Calculated properties

HSE06 predicts that neutral S on the Nb site (SNb) (site 1 of 2) in Nb6InS8 [P3] (30-atom cell) has a mean density of states in a window of roughly ±0.4 eV centred on EF of 0.222 states/eV per atom.
HSE06 gives neutral Y on the Sc site (YSc) in Mg2Y3Sc [P4/mmm] (54-atom cell) a mean density of states in a window of roughly ±0.4 eV centred on EF of 0.982 states/eV per atom.
WC predicts that NbNiAl2 [P4/mmm] has a mean density of states in a window of roughly ±0.4 eV centred on EF of 0.414 states/eV per atom.
PBEsol predicts that NaCaNi4In4 [P-1] has a mean density of states in a window of roughly ±0.4 eV centred on EF of 0.623 states/eV per atom, a modulus of rigidity (Hill average) of 25.18 GPa, an aggregate Young's modulus Y (VRH) of 67.11 GPa, a maximum zone-centre vibrational frequency of the computational cell of 267.6 cm⁻¹, a formation energy referenced to the C2/m phases of NaNi2In2 and CaNi2In2 of -0.552 meV atom⁻¹ and a Hill-averaged Poisson ratio of 0.333.